| compound | space group | case | theory | result |
|---|---|---|---|---|
| Heusler TiCu2Al | - | - | HSE06 | electronic density of states near the Fermi level (within about 0.2 eV) 0.319 states/eV per atom; mean magnitude of the group velocity on the Fermi surface 6.748 10⁵ m/s |
| NiAu2In4 | R-3m | constrained to the PdAu2In4 lattice | r²SCAN+rVV10 | electronic density of states near the Fermi level (within about 0.2 eV) 0.405 states/eV per atom |
| BaLaZn2Ge2 | P-3m1 | - | LAK | electronic density of states near the Fermi level (within about 0.2 eV) 0.509 states/eV per atom |
| B4N3As | P3m1 | +1.2% biaxial strain in the (0001) plane | r2SCAN | electronic density of states near the Fermi level (within about 0.2 eV) 0.121 states/eV per atom; mean in-plane stress σ∥ (positive = tensile) 3.257 GPa |
| Au3Zn | P63/mmc | - | vdW-DF-cx | electronic density of states near the Fermi level (within about 0.2 eV) 0.280 states/eV per atom |
| Ti6Cd2Cu | Fmmm | [010] axis strained uniaxially by +0.75% | r2SCAN | electronic density of states near the Fermi level (within about 0.2 eV) 0.747 states/eV per atom |
| SrRh2Sn2 | I4/mmm | - | r2SCAN | electronic density of states near the Fermi level (within about 0.2 eV) 0.364 states/eV per atom; ħω_p (directional average) 3.886 eV; unscreened plasma energy in the basal plane 3.427 eV; free-carrier plasma energy in the c direction 4.670 eV; orientation-averaged ρλ product 21.52 10⁻¹⁶ Ω m²; ρλ perpendicular to the c-axis 23.85 10⁻¹⁶ Ω m² |
| Rh2ZnAl | P4/mmm | - | HSE06 | electronic density of states near the Fermi level (within about 0.2 eV) 0.213 states/eV per atom; mean magnitude of the group velocity on the Fermi surface 9.256 10⁵ m/s; G_Hill 106.0 GPa; E_Hill 270.5 GPa; elastic modulus C11 334.1 GPa; elastic modulus C12 140.2 GPa |
| Zr2AlSi2 | C2/c | - | PBEsol | electronic density of states near the Fermi level (within about 0.2 eV) 0.456 states/eV per atom; G_Hill 80.97 GPa; E_Hill 204.0 GPa; Poisson's ratio (Hill) 0.260; aggregate compressional wave velocity VP 6.870 km/s; polycrystalline transverse sound velocity 3.915 km/s |
| Ti2AgCu | P4mm | - | HSE06 | electronic density of states near the Fermi level (within about 0.2 eV) 0.447 states/eV per atom; mean magnitude of the group velocity on the Fermi surface 4.515 10⁵ m/s |
| BaIrRhC2 | I-4m2 | - | LAK | electronic density of states near the Fermi level (within about 0.2 eV) 0.182 states/eV per atom |
| Zr3TaNi2 | Fmm2 | - | HSE06 | electronic density of states near the Fermi level (within about 0.2 eV) 0.577 states/eV per atom |
| MgZr2Al | P4/mmm | - | MS2 | electronic density of states near the Fermi level (within about 0.2 eV) 0.854 states/eV per atom; mean magnitude of the group velocity on the Fermi surface 3.168 10⁵ m/s |
| Ir2AgZn4 | Cmmm | - | PBEsol | electronic density of states near the Fermi level (within about 0.2 eV) 0.264 states/eV per atom; G_Hill 64.55 GPa; E_Hill 171.2 GPa; Poisson's ratio (Hill) 0.326; aggregate compressional wave velocity VP 4.589 km/s; polycrystalline transverse sound velocity 2.333 km/s |
| Sb2GeS | I-42d | - | HSE06 | electronic density of states near the Fermi level (within about 0.2 eV) 0.450 states/eV per atom |
| NiAu2CuSn2 | Immm | at 4 GPa | PBEsol | electronic density of states near the Fermi level (within about 0.2 eV) 0.408 states/eV per atom |
| TiGaSi | Cmcm | -0.8% uniaxial strain along [010] | r2SCAN | electronic density of states near the Fermi level (within about 0.2 eV) 0.479 states/eV per atom; E_strain 0.445 meV/atom; uniaxial stress σ (positive in tension) -1.326 GPa |
| Sn3Si2 | Imm2 | - | r²SCAN+D3(BJ) | electronic density of states near the Fermi level (within about 0.2 eV) 0.038 states/eV per atom |
| Ag2CuSbSe4 | I-42m | - | rMS-RPBEl | electronic density of states near the Fermi level (within about 0.2 eV) 0.197 states/eV per atom |
| Ni2CuSn | I4/mmm | - | r2SCAN | electronic density of states near the Fermi level (within about 0.2 eV) 0.549 states/eV per atom; mean magnitude of the group velocity on the Fermi surface 5.355 10⁵ m/s |
| Mo3Al5 | Cmmm | constrained to the Ta3Al5 lattice | HSE06 | electronic density of states near the Fermi level (within about 0.2 eV) 0.593 states/eV per atom |
| Ag5Pd | P-62m | constrained to the Ag5In lattice | WC | electronic density of states near the Fermi level (within about 0.2 eV) 0.301 states/eV per atom |
| Ta2W3CN4 | P-6m2 | - | BEEF-vdW | electronic density of states near the Fermi level (within about 0.2 eV) 0.408 states/eV per atom |
| Cu2Zn3 | R-3m | - | HSE06 | electronic density of states near the Fermi level (within about 0.2 eV) 0.184 states/eV per atom |